Relaxed structures from a DFT study of a free-standing (101) film of 8 cation layers cut from polar orthorhombic (Pca21) ZrO2; polar axis c, with 3 × (O replaced by NH) on each face per 37 Å² cell

They can include metastable forms, forms that only their symmetry keeps from distorting, and reference structures, such as a clean host or a free molecule. Many lattices were held, and may come from another functional. Learned potentials proposed many of the starting structures, and made any amorphous part.

A film (6 H, 6 N, 26 O and 16 Zr atoms), relaxed in r2SCAN+rVV10:
54
Lattice="5.0622 0 0 0 7.3253 0 0 0 31.3" pbc="T T F"
H 2.279 3.822 7.011
H 1.364 5.179 6.982
N 1.646 4.396 7.557
H 4.049 2.156 8.483
N 4.75 2.188 9.217
Zr 0.991 3.962 9.474
O 2.173 2.118 9.609
N 0.07 5.925 9.702
Zr 0.863 0.505 9.856
O 2.604 4.334 10.75
Zr 3.515 2.312 11.084
O 2.402 0.141 11.321
Zr 3.846 5.828 11.33
O 0.001 3.714 11.54
O 4.915 0.716 11.556
O 2.733 2.638 12.968
O 5.037 5.86 12.999
Zr 1.24 0.214 13.241
O 2.471 5.576 13.239
Zr 1.134 3.946 13.313
O 0.362 1.986 13.834
O 2.952 0.457 14.41
Zr 3.706 5.81 14.887
Zr 3.694 2.27 14.975
O 4.972 4.149 15.033
O 2.437 3.929 15.226
O 0.432 6.968 15.176
O 4.975 2.039 16.653
O 2.956 6.285 16.7
O 2.455 1.812 16.82
Zr 1.18 3.704 16.913
Zr 1.194 0.13 16.971
O 0.439 5.489 17.508
O 2.93 3.951 18.064
Zr 3.72 2.027 18.526
O 5.024 0.36 18.636
Zr 3.719 5.755 18.688
O 2.526 0.166 18.834
O 0.296 3.267 18.923
Zr 1.279 0.003 20.43
O 2.658 2.249 20.382
N 2.396 5.359 20.424
O 4.908 5.835 20.559
Zr 1.111 3.719 20.779
O 0.131 1.598 21.085
Zr 3.488 5.525 22.115
O 2.357 0.145 22.157
Zr 3.599 1.933 22.217
O 4.751 3.832 22.214
N 2.354 3.7 22.759
N 4.536 0.083 23.382
H 1.547 3.701 23.38
H 0.486 0.106 23.512
H 4.143 7.287 24.318

A film (6 H, 6 N, 26 O and 16 Zr atoms), relaxed in r2SCAN+rVV10:
54
Lattice="5.0622 0 0 0 7.3253 0 0 0 31.9" pbc="T T F"
H 2.3 3.852 7.006
H 1.385 5.208 6.979
N 1.667 4.424 7.553
H 4.074 2.183 8.482
N 4.774 2.217 9.217
Zr 1.016 3.99 9.472
O 2.197 2.147 9.609
N 0.097 5.955 9.703
Zr 0.887 0.536 9.859
O 2.633 4.365 10.74
Zr 3.54 2.345 11.084
O 2.425 0.171 11.323
Zr 3.869 5.858 11.328
O 0.029 3.742 11.539
O 4.936 0.745 11.558
O 2.758 2.677 12.967
O 5.056 5.885 13.002
Zr 1.261 0.239 13.242
O 2.491 5.603 13.236
Zr 1.153 3.975 13.317
O 0.387 2.013 13.838
O 2.984 0.484 14.396
Zr 3.727 5.841 14.885
Zr 3.71 2.297 14.971
O 4.985 4.172 15.039
O 2.447 3.96 15.227
O 0.466 6.985 15.179
O 4.981 2.045 16.649
O 2.996 6.332 16.7
O 2.454 1.833 16.812
Zr 1.19 3.714 16.907
Zr 1.204 0.152 16.986
O 0.471 5.51 17.513
O 2.955 3.973 18.031
Zr 3.705 2.043 18.524
O 0.001 0.407 18.676
Zr 3.762 5.777 18.676
O 2.55 0.175 18.833
O 0.288 3.266 18.927
O 2.667 2.247 20.373
N 2.401 5.326 20.356
Zr 1.343 0.073 20.465
O 4.945 5.893 20.569
Zr 1.117 3.677 20.771
O 0.224 1.554 21.272
Zr 3.439 5.481 22.012
O 2.661 0.091 22.146
O 4.752 3.853 22.195
Zr 3.628 2.061 22.375
N 2.295 3.781 22.703
H 1.595 3.773 23.439
N 4.074 1.372 24.295
H 3.559 0.676 24.819
H 4.757 1.784 24.921

A film (6 H, 6 N, 26 O and 16 Zr atoms), relaxed in r2SCAN+rVV10:
54
Lattice="5.0622 0 0 0 7.3253 0 0 0 31.9" pbc="T T F"
H 2.283 3.842 7.003
H 1.375 5.202 6.975
N 1.654 4.418 7.55
H 4.065 2.185 8.482
N 4.765 2.218 9.217
Zr 1.006 3.991 9.471
O 2.188 2.149 9.611
N 0.088 5.956 9.701
Zr 0.879 0.538 9.858
O 2.622 4.367 10.742
Zr 3.531 2.346 11.086
O 2.417 0.173 11.323
Zr 3.86 5.861 11.328
O 0.02 3.744 11.538
O 4.928 0.746 11.557
O 2.752 2.678 12.968
O 5.049 5.888 12.999
Zr 1.253 0.242 13.241
O 2.484 5.605 13.236
Zr 1.146 3.978 13.314
O 0.38 2.016 13.835
O 2.973 0.487 14.398
Zr 3.72 5.843 14.883
Zr 3.706 2.299 14.972
O 4.98 4.177 15.034
O 2.442 3.959 15.227
O 0.451 6.994 15.177
O 4.981 2.063 16.654
O 2.979 6.322 16.696
O 2.456 1.834 16.812
Zr 1.19 3.725 16.91
Zr 1.201 0.157 16.981
O 0.455 5.513 17.506
O 2.942 3.972 18.046
Zr 3.706 2.043 18.527
O 5.055 0.411 18.663
Zr 3.75 5.783 18.676
O 2.541 0.175 18.826
O 0.279 3.287 18.951
O 2.652 2.205 20.374
N 2.372 5.358 20.352
Zr 1.341 0.075 20.468
O 4.903 5.931 20.573
Zr 1.143 3.663 20.782
O 0.192 1.567 21.24
Zr 3.452 5.431 22.002
O 4.84 3.888 22.258
N 2.568 0.065 22.366
Zr 3.672 2.111 22.383
O 2.375 3.755 22.548
H 1.983 0.228 23.195
N 4.247 1.617 24.324
H 3.961 0.856 24.925
H 4.842 2.235 24.866

A film (6 H, 6 N, 26 O and 16 Zr atoms), relaxed in r2SCAN+rVV10:
54
Lattice="5.0622 0 0 0 7.3253 0 0 0 31.3" pbc="T T F"
H 1.429 2.162 7.014
H 2.878 2.302 7.808
N 1.879 2.087 7.926
H 3.273 5.392 7.928
N 2.398 5.554 8.421
Zr 1.514 0.092 8.946
O 4.42 2.89 8.885
Zr 1.007 3.981 9.143
O 0.063 5.888 9.244
O 0.44 0.981 10.448
N 2.797 0.225 10.486
O 2.438 3.783 10.595
Zr 3.637 5.62 10.646
Zr 3.933 2.138 10.809
O 5.02 3.999 11.108
Zr 1.367 0.263 12.274
O 4.741 6.451 12.279
O 2.355 5.597 12.441
O 2.614 2.074 12.459
Zr 1.373 3.731 12.638
O 0.075 1.983 12.812
O 2.345 0.214 14.135
O 0.261 4.517 14.155
Zr 3.711 5.771 14.168
Zr 3.701 1.827 14.418
O 2.69 3.743 14.367
O 4.809 0.077 14.879
O 4.858 2.56 15.968
O 2.707 5.745 15.985
Zr 1.347 3.885 16.073
O 2.432 1.79 16.156
Zr 1.333 7.32 16.246
O 0.298 5.516 16.773
O 2.547 3.781 17.681
O 0.328 0.71 17.897
Zr 3.747 1.978 17.868
O 2.767 7.316 18.029
Zr 3.737 5.429 18.112
O 4.892 3.58 18.565
Zr 1.446 0.061 19.72
O 2.662 1.996 19.691
N 2.291 5.345 19.769
O 4.793 6.128 19.854
Zr 1.223 3.526 20.094
O 0.261 1.536 20.554
Zr 3.491 5.415 21.344
O 4.926 3.905 21.541
N 2.645 0.049 21.737
Zr 3.769 2.045 21.73
O 2.467 3.652 21.85
H 1.982 0.196 22.509
N 4.445 1.625 23.648
H 0.014 2.251 24.136
H 4.171 0.89 24.286

A film (6 H, 6 N, 26 O and 16 Zr atoms), relaxed in r2SCAN+rVV10:
54
Lattice="5.0622 0 0 0 7.3253 0 0 0 31.1" pbc="T T F"
H 1.455 2.157 6.976
H 2.91 2.298 7.76
N 1.912 2.085 7.886
H 3.302 5.393 7.879
N 2.424 5.556 8.368
O 4.454 2.887 8.838
Zr 1.544 0.089 8.904
Zr 1.041 3.983 9.097
O 0.09 5.886 9.196
N 2.826 0.222 10.449
O 0.468 0.975 10.406
O 2.473 3.797 10.548
Zr 3.673 5.622 10.606
Zr 3.965 2.14 10.759
O 5.057 3.993 11.06
Zr 1.399 0.271 12.237
O 4.787 6.433 12.229
O 2.65 2.091 12.412
O 2.396 5.598 12.42
Zr 1.405 3.734 12.595
O 0.107 1.978 12.764
O 2.389 0.246 14.095
O 0.266 4.477 14.105
Zr 3.754 5.776 14.129
Zr 3.75 1.842 14.382
O 2.707 3.734 14.352
O 4.864 0.072 14.786
O 4.939 2.503 15.928
O 2.73 5.785 15.936
Zr 1.376 3.873 16.042
Zr 1.357 0.024 16.185
O 2.499 1.783 16.17
O 0.293 5.51 16.646
O 2.597 3.846 17.634
O 0.219 0.588 17.803
Zr 3.77 1.998 17.896
Zr 3.813 5.477 18.005
O 2.686 7.287 18.048
O 4.934 3.619 18.432
O 2.549 2.013 19.619
Zr 1.356 0.09 19.685
O 2.302 5.341 19.687
O 4.808 6.041 19.808
Zr 1.161 3.546 20.101
O 0.086 1.593 20.299
Zr 3.41 5.346 21.379
O 4.84 3.875 21.515
N 2.484 0.025 21.636
Zr 3.638 2.081 21.661
N 2.353 3.708 21.823
H 1.828 0.188 22.411
N 4.447 1.504 23.495
H 0.019 2.121 23.995
H 4.173 0.761 24.124

A film (6 H, 6 N, 26 O and 16 Zr atoms), relaxed in r2SCAN+rVV10:
54
Lattice="5.0622 0 0 0 7.3253 0 0 0 31.5" pbc="T T F"
H 1.738 5.69 6.988
H 3.088 5.525 7.887
H 2.752 2.278 7.965
N 2.077 5.649 7.95
N 2.076 2.054 8.697
O 4.521 2.915 8.699
Zr 1.286 0.179 9.2
Zr 0.961 4.018 9.185
O 4.921 5.851 9.289
Zr 3.583 2.182 10.402
O 2.491 4.13 10.585
N 2.605 0.05 10.663
O 0.139 0.94 10.669
Zr 3.825 5.704 11.035
O 5.039 3.815 11.121
O 2.725 2.202 12.342
Zr 1.445 0.358 12.524
O 5.011 6.269 12.538
Zr 1.395 3.771 12.731
O 2.541 5.555 12.775
O 0.344 1.966 13.231
O 2.567 0.313 14.229
O 0.252 4.367 14.341
Zr 3.816 5.75 14.47
Zr 3.855 1.91 14.588
O 2.697 3.659 14.566
O 4.951 0.044 15.053
O 4.936 2.464 16.249
Zr 1.393 3.835 16.241
O 2.664 5.758 16.152
O 2.503 1.736 16.385
Zr 1.345 0.019 16.488
O 0.245 5.442 16.893
O 2.612 3.775 17.847
O 0.318 0.602 18.148
Zr 3.764 1.946 18.1
Zr 3.792 5.402 18.346
O 2.785 7.269 18.282
O 4.921 3.538 18.811
O 2.66 1.971 19.917
Zr 1.47 0.01 19.965
N 2.322 5.286 20.002
O 4.829 6.053 20.108
Zr 1.222 3.493 20.353
O 0.263 1.484 20.785
Zr 3.503 5.36 21.588
O 4.934 3.848 21.808
Zr 3.776 1.995 21.964
N 2.652 7.324 21.966
O 2.475 3.606 22.104
H 1.991 0.152 22.739
N 4.451 1.557 23.879
H 0.014 2.184 24.374
H 4.175 0.818 24.512
